{"compound": "Cu substituting for Si at the coincidence interface of B20 CoSi(001) with O-terminated α-quartz SiO2(0001)", "system": "most stable site, one solute atom per 1.54 nm², matched at 8:7 surface cells, rotated by 0°, SiO2 strained by 2.9% and 1.8%", "method": "r2SCAN", "remark": "an idealized interface, with no sites tried inside the SiO2; the partner has distorted; r2SCAN probably overstates its magnetism; the host has moments that may be an artifact; the interface was relaxed in a higher electronic state", "shortest Cu–Si interatomic distance involving the solute [Å]": 2.36, "shortest Cu–Co interatomic distance involving the solute [Å]": 2.41, "shortest Cu–O interatomic distance involving the solute [Å]": 3.21, "Cu solute charge from Bader analysis [e]": 0.02, "Hirshfeld magnetic moment of the Cu solute [μ_B]": 0.02, "site volume of the Cu solute from Voronoi tessellation [Å3]": 14.4}